DFT results

Task: estimate the HSE06 result for a Cd-for-Li substitution in LiScHf2O6 in R3 (1 out of 4) (remark: doubtful: it includes the strain energy of another functional's geometry).
Answer: substitution energy 5.02 eV

Task: estimate the MACE-MPA-0 (machine-learned potential) result for a Mn-for-Ti substitution in ScTiIr in P31m (1 out of 9).
Answer: substitution energy 0.45 eV

Q: What does r2SCAN+rVV10+SOC give for Pb substituting for Sn in SrSnGeO5 in C2/c (1 in 4)?
A: The substitution energy is 3.07 eV.

Q: What does PBEsol give for a C-for-B substitution in CaPdNi3B in P6/mmm (1 out of 6)?
A: The substitution energy is 0.80 eV.

Q: What does HSE06+D3(BJ) give for Ge substituting for Sn in HfTaSn2S8 in C2/m (1 in 4)?
A: The substitution energy is 0.63 eV.

Q: What does r2SCAN+SOC give for a Pt-for-Rh substitution in TaRh2Zn in I4/mmm (1 out of 16)?
A: The substitution energy is -0.05 eV.

Q: What does HSE06 give for a Mg-for-In substitution in Hf2Nb2In in I4/mmm (1 out of 5)?
A: The substitution energy is 0.69 eV.

Task: estimate the rSCAN result for a Bi-for-Sr substitution in RaSrBr4 in R-3m (1 out of 4) (remark: doubtful: it includes the strain energy of another functional's geometry).
Answer: substitution energy 6.57 eV

Q: What does LDA give for a Hg-for-In substitution in AuInSn in F-43m (1 out of 8) (remark: doubtful: it includes the strain energy of another functional's geometry)?
A: The substitution energy is 0.23 eV.

Q: What does HSE06 give for a Ga-for-Zn substitution in Ba2CuZnO4 in P4/mmm (1 out of 4) (remark: doubtful)?
A: The substitution energy is 0.47 eV.

Task: estimate the HSE06 result for an Y-for-Sr substitution (site 1 of 2) in Sr3SbO6 in R-3 (1 out of 12).
Answer: substitution energy -5.71 eV

Q: What does rev-vdW-DF2 give for Bi substituting for S in TaSnSSe3 in P3m1 (1 in 4)?
A: The substitution energy is 2.21 eV.

Task: estimate the r2SCAN result for a Mo-for-vanadium substitution in VFe4AlSi2 in R-3m (1 out of 4).
Answer: substitution energy 2.04 eV

Q: What does r2SCAN+SOC give for Br substituting for Se in Cd4SSeTe2 in Amm2 (1 in 4) (remark: doubtful: it includes the strain energy of another functional's geometry)?
A: The substitution energy is 0.62 eV.

Task: estimate the HSE06 result for a Na-for-Ge substitution in chalcopyrite CdGeAs2 in I-42d (1 out of 8) (remark: doubtful: it includes the strain energy of another functional's geometry).
Answer: substitution energy 2.68 eV

Q: What does optB88-vdW give for a Re-for-Mo substitution in MoNi5 in F-43m (1 out of 4) (remark: doubtful: it includes the strain energy of another functional's geometry)?
A: The substitution energy is 0.85 eV.

Task: estimate the r2SCAN result for a Sn-for-In substitution (site 2 of 2) in Sc12ZrIn3 in P4/mmm (1 out of 6).
Answer: substitution energy -0.46 eV

Q: What does PBEsol give for a Cd-for-Ag substitution in W4Ag in I4/m (1 out of 5)?
A: The substitution energy is -0.20 eV.

Task: estimate the HSE06 result for a Ta-for-Ti substitution in D019 Ti3In (1 out of 18).
Answer: substitution energy 0.19 eV

Task: estimate the PBEsol result for Au substituting for Ga in chalcopyrite CuGaTe2 in I-42d (1 in 8).
Answer: substitution energy 0.92 eV

Q: What does HSE06 give for an Al-for-Pd substitution in MoSi2-type Ti2Pd (1 out of 9)?
A: The substitution energy is 0.79 eV.

Q: What does BEEF-vdW give for an In-for-Ta substitution (site 1 of 2) in 4Hb-TaSe2 in P63/mmc (1 out of 16) (remark: doubtful: the cells may differ in a second way, such as a distortion that only some of them made, so their differences needn't come from the stated change)?
A: The substitution energy is 2.16 eV.

Task: estimate the r2SCAN result for an Ag-for-Cd substitution in Cu2CdGeSe4 in Pc (1 out of 4).
Answer: substitution energy 1.10 eV

Q: What does r2SCAN give for F substituting for N (next to 3 Hf and 3 Zr) in Hf3Zr5N8 in R-3m (1 in 16)?
A: The substitution energy is 0.76 eV.